Computed values

| crystal | system | method | remark | result |
|---|---|---|---|---|
| substrate-free ZrO2 film 5 cation layers thick, cut parallel to the (100) plane of the non-polar Pbcn crystal | Miller indices referred to a 5.0 × 5.6 × 5.2 Å cell, clean surface | r2SCAN+rVV10 | not checked against measurements; the Pbcn crystal isn't quite a minimum; it may have no barrier to the lower form; only metastable | surface energy (mean of both faces) 2.18 J/m2; energy relative to the bulk monoclinic (P21/c) phase 933.7 meV per cation; energy above the lowest structure found for this film 102 meV per cation; magnitude of the difference between its faces' vacuum levels 0.00 eV |
| slab model of the monoclinic HfO2 (001) surface (P21/c, free-standing, 6 cation layers) | in-plane lattice constants optimized, areas taken before relaxation, unpassivated | r2SCAN on r2SCAN+rVV10 geometries | not checked against measurements | surface energy (mean of both faces) 1.57 J/m2; energy relative to the bulk monoclinic (P21/c) phase 430.8 meV per cation; magnitude of the difference between its faces' vacuum levels 0.00 eV |
| slab model of the monoclinic Hf0.5Zr0.5O2 (-101) surface (P21/c, free-standing, 8 cation layers) | alternating Hf and Zr planes, 1 HCl adsorbed per 35 Å² cell on each surface | PBEsol on r2SCAN+rVV10 geometries | not checked against measurements | surface energy (mean of both faces, relative to the crystal and free HCl at 0 K) 0.46 J/m2; energy relative to the bulk monoclinic (P21/c) phase and free HCl at 0 K 126.2 meV per cation; energy change from the bare film (per HCl taken up, negative if favorable) -2.058 eV |